| Formula | Symmetry | Case | Theory | Remark | Substitutional energy [eV] |
|---|---|---|---|---|---|
| Ti$_{3}$Zn$_{2}$O | P4$_{1}$32 | Al incorporated on the Zn sublattice (AlZn), substituted fraction x = 1/8 | vdW-DF2 | doubtful: it includes the strain energy of another functional's geometry | -0.73 |